First-principles data

- Ga vacancy near the interface of SiO2 on the polar faces of GaN, 3.3 Å into the GaN from interface 1, the Ga face, (0001), of GaN against SiO2, at a site bonded to 4 N: HISS (remark: one site in one model; the same calculation in HSE06 missed its lab check) transition level above valence band of GaN (0/-1) 1.51 eV
- H_i near the Al2SiO5/GaN(0001) interface, 2.4 Å into the GaN from interface 2, the N face, (000-1), of GaN against Al2SiO5, bonded to 1 Ga + 1 N at charge +1, bonded to 2 Ga at charge -1: HSE06 hybrid DFT (remark: one site in one model; one charge is only metastable; this method missed its lab check) transition level above valence band of GaN (+1/0) 4.62 eV, transition level below conduction band of GaN (+1/0) -1.41 eV, transition level above valence band of amorphous Al2SiO5 (+1/0) 5.57 eV, transition level below conduction band of amorphous Al2SiO5 (+1/0) 0.15 eV, transition level above valence band of GaN (+1/-1) 3.25 eV, transition level below conduction band of GaN (+1/-1) -0.04 eV